WMoP2As2 (space group Cm), +1.5% biaxial strain in the (010) plane
functional: r2SCAN meta-GGA
electronic density of states near the Fermi level (within about 0.2 eV): 0.157 states/eV per atom
E_strained − E_unstrained: 7.695 meV per atom
average in-plane stress (σ_xx + σ_yy)/2 (tensile > 0): 5.204 GPa

BiCo₂SbO₆ (space group R3̄), spin polarisation off
functional: HSE06 hybrid DFT
theoretical VBM–CBM gap: 0.00 eV

Pd₇Mo (space group I4/mmm)
functional: GFN1-xTB (tight binding)
mean atomic volume: 16.1 Å3/atom

NiCo₆Ge₄ (space group P3m1)
functional: r2SCAN meta-GGA
electronic density of states near the Fermi level (within about 0.4 eV): 0.711 states/eV per atom
spin polarisation near the Fermi level: -42.08 %
highest spin magnetic moment among all atomic sites: 1.987 μ_B